WTa2SiC4 (space group P3m1, #156), +2.25% biaxial strain in the (0001) plane, other dimensions held
functional: r2SCAN meta-GGA
mean NN distance: 2.006 angstrom
min. Si–1NN distance: 1.937 angstrom
maximum distance from Si to its first-shell neighbors: 2.007 angstrom

Bi2MnPb3O9 (space group P-3m1, #164), on the lattice of Ba3MnBi2O9
functional: r2SCAN meta-GGA
mean NN distance: 2.175 angstrom
mean distance d_avg of the 12 nearest atoms from the Pb site: 2.974 angstrom

Hg6SSe2Te3 (space group Pmm2, #25), on the lattice of Cd6SSe2Te3
functional: GGA-PBEsol
mean NN distance: 2.656 angstrom
mean distance d_avg of the 4 nearest atoms from the Hg site: 2.706 angstrom

CoHfSi (space group Pnma, #62), +2% biaxial strain in the (010) plane, other dimensions held
functional: r2SCAN meta-GGA
mean NN distance: 2.459 angstrom
min. Co–1NN distance: 2.330 angstrom
maximum distance from Co to its first-shell neighbors: 2.502 angstrom